{"compound": "monoclinic HfO2", "space_group": "P21/c", "system": "N on O's site, charge +2, spin 1/2, on the O site with 3 Hf at a mean 2.08 Å, about C1 symmetry", "method": "r²SCAN on HSE06 geometries", "net spin on all the Hf atoms [electrons]": 0.01, "net spin on all the N atoms [electrons]": 0.77, "net spin on all the O atoms [electrons]": 0.23}